With r2SCAN+U+rVV10, we obtain for MnMoO4 (I-4) a total magnetic moment per atom of 0.00 μB/atom.